First-principles data

| compound | space group | case | functional | remark | result |
|---|---|---|---|---|---|
| β-Ga2O3 | C2/m | Fe on Ga's site next to S on O's site, charge +2, spin 5/2, on the O site with 3 Ga at a mean 1.91 Å and the Ga site with 6 O at a mean 2.00 Å, about C1 symmetry | DD-PBE0 on HSE06 geometries | - | total net spin on iron atoms 4.27 electrons; total net spin on gallium atoms 0.03 electrons; total net spin on oxygen atoms 0.65 electrons; total net spin on sulfur atoms 0.05 electrons |
| hydroxylated monoclinic HfO2(001), with 7.6 bridging OH per nm², then modified (added HF: 0.9 per nm²) | - | recoil ejection of HfF from the surface, one trajectory at 0 K in a 1.06 nm² cell, HfF recoiling as a unit along the outward normal with 18.02 eV, with 6 Hf-O bonds to the surface and Hf 1.90 Å under the highest atom, departing fragment: kicked atoms with clinging ligands, less any broken away | r2SCAN molecular dynamics | may be off, as the trajectory didn't conserve energy well | magnetic moment within the departing fragment's atomic spheres at 13.3 fs 0.00 Bohr magnetons; magnetic moment within the departing fragment's atomic spheres at 25.3 fs 0.00 Bohr magnetons; magnetic moment within the departing fragment's atomic spheres at 40.3 fs 0.00 Bohr magnetons; magnetic moment within the departing fragment's atomic spheres at 55.3 fs 0.00 Bohr magnetons; magnetic moment within the departing fragment's atomic spheres at 73.3 fs 0.00 Bohr magnetons; magnetic moment within the departing fragment's atomic spheres at 93.53 fs 0.00 Bohr magnetons |
| As_2O≡Ga• near Al2O3 on cation-terminated In0.5Ga0.5As(001) | - | 0.5 Å into the In0.5Ga0.5As from interface 2, the lower cation-terminated (001) face of In0.5Ga0.5As against Al2O3, total charge 0, reaction: Ga-H + NH3 → Ga-NH2 + H2 | HISS | one path at one site in one model; not checked against measurements | initial-state energy relative to the isolated neutral passivated site and gas-phase NH3 -0.14 eV; TS energy vs. isolated neutral passivated site + NH3(g) 1.51 eV; energy of the final state with respect to the neutral passivated site alone and a free NH3 molecule 0.21 eV |
| α-quartz GeO2 | P3_121 | fluorine substitutional on oxygen next to a fluorine substitutional on oxygen, minimum-energy configuration at every charge state | HSE06 | the pair may not be bound; not checked against measurements | minimum principal component of the elastic dipole tensor, charge state -2, Fermi level at the valence band maximum (positive for expansion) -6.2 eV; intermediate principal value of the elastic dipole tensor (positive = expansive) for charge state -2, Fermi level at the VBM 1.3 eV; maximum eigenvalue of the elastic dipole tensor P_ij for q = -2 and E_F = E_VBM (positive = expansive) 2.5 eV |
| low-cristobalite SiO2 (101) facet carrying trimethylsilyloxy groups at 2.4/nm² and OH at 2.4/nm² | - | Ta atom (bonded to 5 F, and to O of the surface) of intact adsorbed TaF5, adsorbed at an areal density of 0.61/nm² | r2SCAN ΔSCF on r2SCAN+rVV10 geometries | its lab check passed, but had no case like this; one of several forms of this termination; its calibration, in a metal, may not carry over; less sure, as electrons probably drifted into a level that the hole pulls down; less sure for a transition metal in a compound | binding energy E_b of the tantalum 4f7/2 level with respect to the vacuum level of the surface without adsorbates (calibrated to one measured line) 33.72 eV |
| hexagonal GaN | - | fluorine interstitial next to a beryllium substitutional on gallium, charge state 0, C1 symmetry | RPBE at r2SCAN's lattice | - | bond length r(F–N) in the defect centre 1.559 Å; bond length r(Be–F) in the defect centre 1.631 Å |
| amorphous In-Ga-O with In:Ga = 1:1 | - | In atom (bonded to 7 O; 3.31 Å from the defect) at an O vacancy (charge +2; the missing O was bonded to 2 In and 1 Ga; nearest metals In at 1.9 Å, In at 2.3 Å, Ga at 2.6 Å, Ga at 3.1 Å and In at 3.2 Å) | r2SCAN | not checked against measurements; a learned potential made the glass; without the cell's charged background, about 0.2 eV higher per unit of positive charge; with the core hole its sign may differ | initial-state In 1s binding energy relative to the average for indium in the defect-free film -0.09 eV; In 1s BE shift (initial state only, same atom, defective minus pristine) 0.12 eV |
| alpha-AlF3 (01-12), 5-fold coordinated site | - | ligand transfer F* + AlCl(CH3)2 → Cl* + AlF(CH3)2, which hands Cl to a top Al atom (originally bonded to 5 F; already with 2 Cl in place of as many F), A = 1.92 nm² per surface cell | RPBE//r2SCAN+rVV10 | not checked against measurements | adsorption energy before reaction (negative if bound) -0.95 eV |